First-principles data

We ran r2SCAN+rVV10 on a surface W atom (bonded to 10 W, and to Si and C of the adsorbate; 0.1 Å above the adsorbate-free surface's top heavy atom) beside the adsorbed product of the step SiMe3* → SiMe2* + Me* (earlier: SiMe3(NMe2) dissociates at its bond to NMe2) on bare W(110) surface (0.88 nm⁻² coverage) (remark: the product may have lower forms) and found that its shortest W–W bond length is 2.68 Å, its max. W-W bond distance is 3.26 Å, its tungsten–silicon bond distance to the adsorbate is 2.65 Å and its tungsten–carbon bond distance to the adsorbate is 2.69 Å.